First-principles data

We ran SevenNet-0 (machine-learned potential) on AuAgIn (P63/mmc) and found that its volume per atom is 20 Å³/atom.

When BaYbPBr (R3m, no. 160) (uniaxial [0001] strain of -1.2%) is calculated with PET-OMat-S (machine-learned potential) (remark: doubtful: it relaxed to a cell whose proportions differ from the given one's by over 8%), the total energy per atom referenced to zero strain is 0.310 meV/atom and the tension-positive uniaxial stress is -0.312 GPa.

When MnFePd3Ni3 (P4mm, no. 99) (-1.5% isotropic strain within the (001) plane) is calculated with DFT (PBEsol), the lattice parameter a is 3.669 angstrom, the lattice constant c is 7.354 angstrom, the density is 10.17 g/cm3, the mean nearest-neighbour (NN) spacing is 2.513 angstrom, the minimum first-shell coordination distance d_min of Ni is 2.429 angstrom and the maximum first-shell Ni–neighbour separation r_max is 2.608 angstrom.

In the lab, Cd (P63/mmc) shows a longitudinal speed of sound of 2.78 km/s (plate (bulk) velocity) and a transverse speed of sound of 1.5 km/s (polycrystal, 293 K). In the lab, Cd (hexagonal, P63/mmc) shows a Poisson's ratio of 0.3 (polycrystal). When Cd (R-3m) is calculated with optB88-vdW, the elastic constant C13 is 48.96 GPa, the elastic constant C33 is 85.42 GPa, the elastic constant C44 is 17.28 GPa, the VRH Poisson's ratio is 0.413, the polycrystalline longitudinal elastic wave velocity vl is 2.678 km/s and the vt (polycrystal) is 1.030 km/s.

When TaNb2B2 (P4/mbm, no. 127) (+4.5% isotropic strain within the (001) plane) is calculated with r2SCAN meta-GGA, the lattice parameter a is 6.473 angstrom, the lattice constant c is 3.215 angstrom, the density is 9.574 g/cm3, the mean nearest-neighbour (NN) spacing is 2.300 angstrom, the minimum first-shell coordination distance d_min of Ta is 2.639 angstrom and the maximum first-shell Ta–neighbour separation r_max is 2.875 angstrom.

When tistarite (Ti2O3) (+2% isotropic strain within the (0001) plane) is calculated with DFT (PBEsol), the total energy per atom referenced to zero strain is 7.930 meV/atom and the average in-plane normal stress (+ tensile, − compressive) is 6.618 GPa.

When Li2Cd2NAs (R3m, no. 160) (at 10 GPa) is calculated with DFT (PBE), the volume per atom is 15 Å³/atom.

When LaIn3 (Pm-3m, no. 221) is calculated with r2SCAN meta-GGA, the volume per atom is 27 Å³/atom.